Computed values

Crystal	Space group	Functional	Result
SrCa2Pd2Pt7	R-3m	DFT (r2SCAN)	average QTAIM atomic volume of Sr 17.2 Å³; average QTAIM atomic volume of Ca 12.6 Å³; average QTAIM atomic volume of Pd 17.3 Å³; average QTAIM atomic volume of Pt 20.8 Å³
Ca3In3SnBi2	P-62m	r2SCAN+rVV10	average QTAIM atomic volume of Ca 16.4 Å³; average QTAIM atomic volume of In 31.7 Å³; average QTAIM atomic volume of Sn 32.1 Å³; average QTAIM atomic volume of Bi 45.4 Å³
La4OsPtBr2	P2/m	r2SCAN+rVV10	average QTAIM atomic volume of La 24.4 Å³; average QTAIM atomic volume of Os 33.0 Å³; average QTAIM atomic volume of Pt 34.0 Å³; average QTAIM atomic volume of Br 36.3 Å³
BaIn2Sn3	C2/m	DFT (r2SCAN)	average QTAIM atomic volume of Ba 29.3 Å³; average QTAIM atomic volume of In 29.2 Å³; average QTAIM atomic volume of Sn 31.5 Å³
MgMn2C	P63/mmc	DFT (r2SCAN)	average QTAIM atomic volume of Mg 7.3 Å³; average QTAIM atomic volume of Mn 17.0 Å³; average QTAIM atomic volume of C 10.1 Å³
La3Rh6Bi5	Pmmn	DFT (r2SCAN)	average QTAIM atomic volume of La 22.7 Å³; average QTAIM atomic volume of Rh 21.3 Å³; average QTAIM atomic volume of Bi 25.6 Å³
W2TeSe3	P3m1	r2SCAN+rVV10	average QTAIM atomic volume of W 14.9 Å³; average QTAIM atomic volume of Te 27.8 Å³; average QTAIM atomic volume of Se 24.5 Å³
Pd2PtAg2	R-3m	DFT (r2SCAN)	average QTAIM atomic volume of Pd 15.3 Å³; average QTAIM atomic volume of Pt 16.4 Å³; average QTAIM atomic volume of Ag 15.9 Å³